DFT results

compound; space group; functional; result
Ta2Si3C5; P3m1, #156; SevenNet-l3i5 (machine-learned potential); softest optical mode frequency at q = 0 (negative if unstable) 50.75 1/cm
RbLi2BiBrCl5; P1, #1; PBEsol; electron band mass 0.93 m₀
TiW; I4/mmm; r2SCAN+SOC; density of states within about 0.2 eV of the Fermi energy 1.310 states/eV per atom
BeZnSi2Sb2P2; C2, #5; r2SCAN; calculated VBM–CBM gap 0.7 eV